DFT results

Task: estimate the DFT (r2SCAN) result for an ordered alloy with Bi substituting for 1 of 16 Mo atoms in Mo (space group Im$\bar{3}$m, #229) (neutral Mo$_{15}$Bi supercell, space group Pm-3m, uniaxial tension along [100], transverse stresses relaxed).
Answer: transverse strain ε$_{⊥}$ orthogonal to [010] and the load under an applied tensile strain of 13.5% -4.1 %, transverse strain ε$_{⊥}$ orthogonal to [010] and the load under an applied tensile strain of 15% -4.7 % and transverse strain ε$_{⊥}$ orthogonal to [010] and the load under an applied tensile strain of 17.5% -5.6 %

Q: What does DFT (r2SCAN) give for an ordered alloy with Cr substituting for 1 of 16 Ru atoms in Ru (space group P6$_{3}$/mmc, #194) (charge-neutral Ru$_{15}$Cr cell with P$\bar{6}$m2 symmetry, under [0001] uniaxial tensile stress, remaining stresses zero)?
A: The transverse strain along [2$\bar{1}$$\bar{1}$0] at 1% tensile strain is -0.2 %, the transverse strain along [2$\bar{1}$$\bar{1}$0] at 2.5% tensile strain is -0.5 %, the transverse strain along [2$\bar{1}$$\bar{1}$0] at 5% tensile strain is -0.9 %, the transverse strain along [2$\bar{1}$$\bar{1}$0] at 7.5% tensile strain is -1.2 %, the transverse strain along [2$\bar{1}$$\bar{1}$0] at 10% tensile strain is -1.6 % and the transverse strain along [2$\bar{1}$$\bar{1}$0] at 12.5% tensile strain is -2.0 %.

Q: What does DFT (r2SCAN) give for an ordered alloy with Pd substituting for 1 of 16 W atoms in W (space group Im$\bar{3}$m, #229) (neutral W$_{15}$Pd supercell, space group Pm-3m, uniaxial tension along [100], transverse stresses relaxed)?
A: The transverse strain along [010] at 1% tensile strain is -0.3 %, the transverse strain along [010] at 2.5% tensile strain is -0.8 %, the transverse strain along [010] at 5% tensile strain is -1.5 %, the transverse strain along [010] at 7.5% tensile strain is -2.3 %, the transverse strain along [010] at 10% tensile strain is -3.1 % and the transverse strain along [010] at 12.5% tensile strain is -4.0 %.

Q: What does DFT (r2SCAN) give for Al1 Co1 (space group Pm$\bar{3}$m, #221) (compression ∥ [111], all other σ$_{ij}$ = 0) (remark: past the first instability in r2SCAN)?
A: The transverse strain ε$_{⊥}$ orthogonal to [1$\bar{1}$0] and the load under an applied compressive strain of 18% is 3.4 %, the transverse strain ε$_{⊥}$ orthogonal to [1$\bar{1}$0] and the load under an applied compressive strain of 20% is 3.9 %, the transverse strain ε$_{⊥}$ orthogonal to [1$\bar{1}$0] and the load under an applied compressive strain of 22% is 4.4 %, the transverse strain ε$_{⊥}$ orthogonal to [1$\bar{1}$0] and the load under an applied compressive strain of 24% is 5.0 %, the transverse strain ε$_{⊥}$ orthogonal to [1$\bar{1}$0] and the load under an applied compressive strain of 26% is 5.8 % and the transverse strain ε$_{⊥}$ orthogonal to [1$\bar{1}$0] and the load under an applied compressive strain of 28% is 6.5 %.